First-principles data

La2Au2Cd (P4/mbm) was studied in r2SCAN, where its magnetic moment equals 0.00 μB/atom.

Within r2SCAN, the (101) surface of tetragonal FeNi5P (No. 123) is found to have an E_surf of 2.18 J/m².

Within r2SCAN+U, Bi5Fe2O12 (C2/m) (remark: the magnetic order is undecided) is found to have a site magnetic moment (max.) of 3.93 Bohr magnetons, a volume magnetization μ_0M of 0.41 T, a Fermi-level spin polarization magnitude of 96 % and an energy of the lowest non-ferromagnetic order relative to the ferromagnetic state of 0.0 meV per magnetic atom.

Within r2SCAN, orthorhombic Ti4Sn (No. 74) is found to have a shear modulus of 51 GPa and an E-modulus of 131 GPa.

Ca2LaTaO6 (Pc) was studied in r2SCAN, where its shear modulus equals 67 GPa and its E-modulus equals 174 GPa.

orthorhombic NaSrAsS4 (No. 40) was studied in r2SCAN+rVV10, where its shear modulus equals 17 GPa and its E-modulus equals 44 GPa.

Within r2SCAN, the (110) surface of orthorhombic AgMg2AlSe4 (No. 31) is found to have an E_surf of 0.38 J/m².

orthorhombic ordered Mg0.5Zn0.5Te (No. 31) was studied in HSE06, with r2SCAN's spin-orbit correction, where its calculated band gap E_g in the photovoltaic cell equals 2.45 eV.

Within r2SCAN, orthorhombic LaMn2GeN (No. 63) is found to have a site magnetic moment (max.) of 3.10 Bohr magnetons, a volume magnetization μ_0M of 0.00 T and an energy of the lowest non-ferromagnetic order relative to the ferromagnetic state of -243 meV per magnetic atom.

Within r2SCAN, Cs2SiP2 (Ibam) is found to have a mass density of 3.53 g/cm^3, an E_compound − E_competing phases of -119 meV atom⁻¹ and an E_coh per atom of 3.18 eV atom⁻¹.

tetragonal Fe3Ni12Ge (No. 123) was studied in r2SCAN, where its shear modulus equals 103 GPa and its E-modulus equals 265 GPa.

orthorhombic RbPb2F5 (No. 71) was studied in r2SCAN+rVV10, where its magnetic moment equals 0.00 μB/atom.